{"formula": "Nb7W6O30", "sg": "P3", "xc": "r2SCAN meta-GGA", "remark": "doubtful: the result may have an error that comes from the set-up or the analysis", "mean first-shell distance at the Nb site [angstrom]": 2.012}
{"formula": "Nb3TeSe5", "sg": "Cm, #8", "xc": "r2SCAN+D3(BJ)", "mean first-shell distance at the Nb site [angstrom]": 2.629}
{"formula": "BaNb3O8", "sg": "P2_1/m, #11", "xc": "GGA-PBEsol", "mean first-shell distance at the Nb site [angstrom]": 1.862}
{"formula": "Ti2Nb5", "sg": "C2/m, #12", "xc": "r2SCAN meta-GGA", "mean first-shell distance at the Nb site [angstrom]": 3.011}
{"formula": "Nb9Ir", "sg": "C2/m", "xc": "GGA-PBEsol", "mean first-shell distance at the Nb site [angstrom]": 2.951}
{"formula": "Nb4ZrSTe9", "sg": "Cm, #8", "xc": "r2SCAN+rVV10", "mean first-shell distance at the Nb site [angstrom]": 2.789}
{"formula": "Nb2CoSb", "sg": "P2_1/m, #11", "xc": "r2SCAN meta-GGA", "mean first-shell distance at the Nb site [angstrom]": 2.566}